First-principles data

Within DFT (PBE), ScYO3 [P6_3/mmc, #194] (lattice fixed to that of ScInO3) is found to have a mean nearest-neighbour distance of 2.144 Å and an avg. NN distance at the Y site (5 neighbors) of 2.106 Å.

Within DFT (PBE), ordered Sn0.5Ge0.5O2 [Cmmm, #65] (under uniaxial strain of +1.5% in the [100] direction, other dimensions fixed) is found to have a mean nearest-neighbour distance of 1.969 Å, a shortest bond length from Ge to its first coordination sphere of 1.941 Å and a maximum distance from Ge to its first-shell neighbors of 1.962 Å.

RbInS2 [I-42d, #122] (lattice fixed to that of KInS2) was studied in DFT (PBEsol), where its mean nearest-neighbour distance equals 2.619 Å and its avg. NN distance at the Rb site (4 neighbors) equals 3.151 Å.

Within DFT (PBE), ordered In0.125Al0.875N [P3m1, #156] (lattice fixed to that of GaAl7N8) is found to have a mean nearest-neighbour distance of 1.888 Å and an avg. NN distance at the In site (4 neighbors) of 2.080 Å.

LiSbS2 [C2/c, #15] (under uniaxial strain of +1.6% in the [010] direction, other dimensions fixed) was studied in DFT (PBEsol), where its mean nearest-neighbour distance equals 2.583 Å.

Within DFT (PBEsol), TiSi2O6 [C222, #21] (under uniaxial strain of +2% in the [100] direction, other dimensions fixed) is found to have a mean nearest-neighbour distance of 1.650 Å, a shortest bond length from Si to its first coordination sphere of 1.629 Å and a maximum distance from Si to its first-shell neighbors of 1.633 Å.

Within DFT (PBE), Ru3Ir [Pmm2] (+4.5% biaxial strain in the (001) plane, other dimensions held) is found to have a mean nearest-neighbour distance of 2.756 Å, a shortest bond length from Ir to its first coordination sphere of 2.760 Å and a maximum distance from Ir to its first-shell neighbors of 2.851 Å.

Within DFT (PBEsol), Ca2ZrTiO6 [P4/mmm, #123] (lattice fixed to that of Sr2ZrTiO6) is found to have a mean nearest-neighbour distance of 2.124 Å and an avg. NN distance at the Ca site (12 neighbors) of 2.847 Å.

A sheet of Fe2SbPSe6 (+3% biaxial strain in its plane) was studied in DFT (PBEsol), where its mean nearest-neighbour distance equals 2.341 Å, its thickness t measured between outermost atomic centres equals 3.222 Å, its shortest bond length from Sb to its first coordination sphere equals 2.567 Å and its maximum distance from Sb to its first-shell neighbors equals 2.762 Å.

Within DFT (r2SCAN), ordered SnSe0.25Te0.75 [C2/m, #12] (lattice fixed to that of Ge4SeTe3) is found to have a mean nearest-neighbour distance of 2.893 Å and an avg. NN distance at the Sn site (6 neighbors) of 2.945 Å.

Within DFT (PBEsol), In3GaN2As2 [P-4m2, #115] (+2% biaxial strain parallel to (100), zero out-of-plane strain) is found to have a mean nearest-neighbour distance of 2.298 Å, a shortest bond length from N to its first coordination sphere of 2.132 Å and a maximum distance from N to its first-shell neighbors of 2.258 Å.

Within DFT (PBEsol), Co2Ag3Al [P2/m, #10] (lattice fixed to that of Co2Ag3Cu) is found to have a mean nearest-neighbour distance of 2.609 Å and an avg. NN distance at the Al site (12 neighbors) of 2.689 Å.

Within DFT (PBEsol), YGaAl2N4 [P-42m, #111] (+5.4% shear, axes [110] and [001]) is found to have a mean nearest-neighbour distance of 1.960 Å, a shortest bond length from Al to its first coordination sphere of 1.918 Å and a maximum distance from Al to its first-shell neighbors of 1.943 Å.

Within DFT (PBE), Ti7TaSiC3 [Cm, #8] (+1.5% shear, axes [001] and [010]) is found to have a mean nearest-neighbour distance of 2.137 Å, a shortest bond length from Ta to its first coordination sphere of 2.130 Å and a maximum distance from Ta to its first-shell neighbors of 2.135 Å.

ScInN2 [P4/mmm] (+3.6% uniaxial strain along [110], other dimensions held) was studied in DFT (PBE), where its mean nearest-neighbour distance equals 2.296 Å, its shortest bond length from N to its first coordination sphere equals 2.296 Å and its maximum distance from N to its first-shell neighbors equals 2.378 Å.

Within DFT (PBE), TaRu2Al [P4/mmm] (+5.4% shear strain between [100] and [001]) is found to have a mean nearest-neighbour distance of 2.622 Å, a shortest bond length from Ta to its first coordination sphere of 2.652 Å and a maximum distance from Ta to its first-shell neighbors of 2.742 Å.